Computed values

| formula | symmetry | system | method | remark | equilibrium activation energy for diffusion by the Ti vacancy mechanism, relative to its most stable site (Ti-rich limit) [eV] | equilibrium activation energy for diffusion by the Ti vacancy mechanism, relative to its most stable site (N-rich limit) [eV] |
|---|---|---|---|---|---|---|
| tetragonal Ti2N | P42/mnm | Rh in solid solution, Δμi ≤ 0 and vacancy E_f ≥ 0 as the only bounds on the rich limits, no limits from other compounds | optB86b-vdW on r²SCAN geometries | the same calculation in r2SCAN missed its lab check | 5.62 | 3.44 |